DFT results

crystal	symmetry	case	functional	remark	result
polar orthorhombic (Pca21) Hf₀.₅Zr₀.₅O₂ with Al on 6.25% of the cation sites and W on 3.12% of the cation sites	-	mechanically free, single Zr₁₅Hf₁₄Al₂WO₆₄ SQS, monodomain, long axis as 1, polarization as 3, sign of P taken from the fluorite reference	r²SCAN+rVV10	-	piezoelectric tensor component e33 at fixed internal coordinates 0.60 C/m²; relaxed-ion minus clamped-ion piezoelectric constant e33 -2.55 C/m²; frozen-ion elastic constant C33 448 GPa
NH₂/NH-terminated amorphous Si₃N₄ (4.3 NH₂/nm², 4.3 NH/nm²)	-	reaction N-H* + HBpin → N-B(pin)* + H2 (HBpin = pinacolborane), A = 1.16 nm² per cell	ωB97M-V//r²SCAN+rVV10	not checked against measurements; its edge-sharing tetrahedra may be unusually reactive; one patch of a glass that a learned potential made; the slab has a lower form	adsorbed-product state energy with respect to the isolated reactants -1.24 eV; reaction energy from the separated reactants to the separated products -1.16 eV; ΔE_rxn (separated reactants → separated products, surface annealed) -1.26 eV; product desorption energy 0.07 eV
otherwise adsorbate-free Ge(001)-(2×1)	-	reaction GeH3* → GeH2* + H* (decomposition of an adsorbed fragment; the group's H moves to a surface Ge atom that is three or more bonds from its site, and its Ge atom bonds to a surface Ge atom that is two bonds from its site) at the two atoms of one dimer (Ge-GeH3 and Sn-H), A = 2.56 nm² per surface cell	rev-vdW-DF2//r²SCAN+rVV10	r2SCAN+rVV10 missed its lab check on barriers; a lower path may exist; the saddle covers only part of the step	activation energy 1.03 eV
MoO₂Br + Cl channel of gas-phase MoO₂ClBr dissociation	-	-	B2GP-PLYP-D3(BJ)//ωB97X-D3(BJ)	not checked against measurements	0 K bond dissociation energy 4.37 eV
Ru(0001), with a quarter layer of O in hcp hollows (2×2)	-	C atom (bonded to 3 H and C) of intact adsorbed BuNH2, coverage 0.99 per nm²	PBEsol ΔSCF on r²SCAN+rVV10 geometries	its lab check passed, but had no case like this; the hole is probably overscreened in this small cell	C 1s XPS peak position on a Fermi-referenced binding-energy scale calibrated with one measured line 284.55 eV
gaseous GeH2(NMe3)	-	name: dihydrido(trimethylamine)germanium	CCSD(T)//ωB97X-D3(BJ)	not checked against measurements	ionization energy without geometry relaxation 7.62 eV; AIE 6.97 eV; EA (adiabatic, anion made up of loosely associated fragments) 0.02 eV; vertical electron detachment energy of the weakly bound anionic fragment complex 1.24 eV
gas-phase dissociative ionization e⁻ + AlMe2(nPr) → AlMe2⁺ + nPr + 2 e⁻	-	-	ωB97M-V//ωB97X-D3(BJ)	not checked against measurements	thermodynamic threshold (T = 0 K) 9.41 eV
atomic O adsorbed on bare anatase TiO2(001)	-	0.78 adsorbates per nm²	r²SCAN+rVV10	the real surface's reconstruction is left out; a bond of the surface opens	energy cost of deforming the surface to its adsorbed geometry 2.24 eV; ΔE_int of the deformed adsorbate and slab -5.22 eV; nonlocal vdW term of the adsorption energy -0.07 eV; ΔZPE_ads 0.08 eV; highest harmonic ν̃ of the adsorbate 1077 cm⁻¹
amorphous InGaZnO₄ with a low mass density of 4.75 g cm⁻³	-	O atom (neighbours In at 2.04 Å (which has 5 O), In at 2.06 Å (4 O), In at 2.14 Å (4 O); 2.99 Å from the defect) at interstitial H (charge -1; as H on metal; nearest metals In at 1.7 Å, In at 3.0 Å, Ga at 3.2 Å, In at 3.3 Å and Zn at 3.6 Å)	HSE06 on r²SCAN geometries	such values missed their lab check; a learned potential made the glass; usually not the lowest form at this charge	¹⁷O C_Q 5.96 MHz; quadrupolar asymmetry 0.24
Rh	-	indium at a substitutional site (InRh)	DFT (r2SCAN)	the same calculation in PBEsol missed its lab check	one third of the trace of the isotropic elastic dipole tensor, Tr(P)/3 (positive if the defect expands the lattice) 9.5 eV
antipolar o-ZrO₂ (Pbca)	-	in-plane cell vectors of the polar phase's (111) plane scaled by +1% biaxial strain, own orientation of lowest energy	DFT (r2SCAN)	not checked against measurements	smallest of the three pseudocubic lattice parameters 5.076 Å; length of the middle pseudocubic axis 5.117 Å; pseudocubic long-axis length 5.297 Å
amorphous In-Ga-Zn oxide (In:Ga:Zn = 4:1:1)	-	In atom (bonded to 6 O; 3.97 Å from the defect) at interstitial H (charge -1; as a hydroxyl; nearest metals Ga at 2.5 Å, Zn at 2.7 Å, In at 2.7 Å, Zn at 3.1 Å and In at 3.2 Å)	HSE06 on r²SCAN geometries	such values missed their lab check, which had only other elements; a learned potential made the glass; it may ionize in a larger cell; metals trap two of the electrons, and in HSE06 such forms are almost never as stable as charge +1	¹¹⁵In C_Q -243 MHz
epitaxial Ag strained to the in-plane lattice of Au(110)	-	-	RPBE	the same calculation in r2SCAN+rVV10 missed its lab check on wetting	incremental formation energy per atom of layer 1 vs. unstrained bulk metal (negative values indicate wetting) -0.10 eV; formation energy per atom of monolayer 2 relative to the unstrained bulk metal 0.03 eV; formation energy per atom of monolayer 3 relative to the unstrained bulk metal -0.03 eV; change in surface free energy from the first ML at 0 K, with the metal chemical potential set to the bulk metal -0.13 J/m^2; mean adatom binding energy in the first ML, gas-phase atom reference (positive = bound) 2.12 eV; energy of the substrate-capped first monolayer relative to the uncapped overlayer, per film atom -0.03 eV
LaAl4	I4/mmm	r2SCAN structure	HSE06 + Boltzmann transport with a constant mean free path	not checked against measurements	three-axis average of the transverse orbital MR at a field-mean free path product of 100 T nm 1.6 %; three-axis average of the transverse orbital MR at a field-mean free path product of 1000 T nm 35 %; orbital contribution to the longitudinal magnetoresistance at Bλ = 100 T nm, averaged over x, y and z 0.61 %; orbital contribution to the longitudinal magnetoresistance at Bλ = 1000 T nm, averaged over x, y and z 13 %
the gas-phase dissociation C2HF5⁺ → CF3CHF⁺ + F	-	parent molecule: pentafluoroethane	ωB97M-V//ωB97X-D3(BJ)	not checked against measurements	0 K dissociation energy 2.70 eV
gas-phase reaction ZnEt → Zn + Et	-	-	r²SCAN-D4//PBE0-D3(BJ)	-	bond dissociation enthalpy at 298 K 51.1 kJ/mol
electron-induced dipolar dissociation of gaseous MoOCl into O⁻ and MoCl⁺	-	-	CCSD(T)//ωB97X-D3(BJ)	not checked against measurements; some of this molecule's thresholds have a large triples correction	thermodynamic threshold (T = 0 K) 13.11 eV
cyclo[C(CCH)CHCHCHCHCH](ads) on Mo(110)	-	-	RPBE//rev-vdW-DF2	the same calculation in rev-vdW-DF2 missed its lab check	adsorption energy E_ads (negative = bound) -3.50 eV; ΔE_form (ref. CH₄(g) and H₂(g)) 8.25 eV
Au₃LiSn₄	P6₃mc, No. 186	DFT-r2SCAN optimised crystal structure	DFT (r2SCAN)	-	Sharvin conductance per unit area through the (0001) plane 0.247 ×10¹⁵ S/m²; Sharvin conductance per unit area through the (10-10) plane 0.411 ×10¹⁵ S/m²; Sharvin conductance per unit area through the (11-20) plane 0.417 ×10¹⁵ S/m²; Sharvin conductance per unit area through the (10-11) plane 0.412 ×10¹⁵ S/m²
intermediate of the gas-phase ligand exchange RuCp2 + AlH3 → RuHCp + AlH2Cp	-	singlet spin state, old bonds retained alongside the new	PW6B95-D3(BJ)//ωB97X-D3(BJ)	not checked against measurements	H_rel (298 K, separated reactants as zero) -23.9 kJ/mol
ZrGeTe	P4/nmm	r2SCAN structure	r²SCAN + Boltzmann transport with a constant mean free path	this method missed its lab check; so anisotropic that a polycrystal's value can lie far from the mean	ordinary Hall coefficient for B ∥ a and ωcτ ≪ 1 at 295 K (RH < 0 for electrons) -19.9 ×10⁻¹⁰ m³/C; RH (ordinary, B → 0, B ∥ c, T = 295 K, negative if electron-like) 1.66 ×10⁻¹⁰ m³/C; direction-averaged initial slope dρ_H/dB of the ordinary Hall resistivity at 295 K (negative if electron-like) -12.7 ×10⁻¹⁰ m³/C
an isolated pair of neutral P and Co atoms	-	lowest electronic state found	scalar-relativistic r²SCAN	-	HOMO energy at 1.1 Å -4.51 eV; HOMO energy at 1.2 Å -4.18 eV; HOMO energy at 1.3 Å -4.69 eV; HOMO energy at 1.4 Å -4.82 eV; HOMO energy at 1.5 Å -4.67 eV; HOMO energy at 1.6 Å -4.96 eV
EtSH/Pt(111) (clean surface)	-	undissociated, 0.94 molecules/nm²	r²SCAN+rVV10	-	shortest bond length between an S atom of the adsorbate and an Pt atom of the surface 2.27 Å; largest Δr(S–C) upon adsorption 0.016 Å; largest Δr(S–H) upon adsorption 0.011 Å; largest Δr(C–H) upon adsorption 0.010 Å
B_Si substitutional defect at the (101) twin boundary in C54-type TiSi₂	-	1 solute atom per 0.80 nm², axes chosen with a < b < c	DFT (PBEsol)	not checked against measurements	Δ(2γ_int) per solute atom in the Rice-Wang model, solute at its most stable site on either fracture surface (negative = embrittling) -0.54 eV